DFT results

beta-Ga2O3 (space group C2/m), C on O's site next to a vacancy of O, on the O site with 3 Ga neighbours at a mean 1.91 Å and the O site with 4 Ga neighbours at a mean 2.01 Å, net spin 1 μB at charge -1 and 0 μB at charge -2, in a metastable form at charge -2 by DD-r²SCAN (remark: one charge is never the lowest (negative U)) -> total mass-weighted distortion ΔQ (-1/-2) 3.14 amu^½ Å, maximum displacement of any atom between the q = -1 and q = -2 geometries 0.31 Å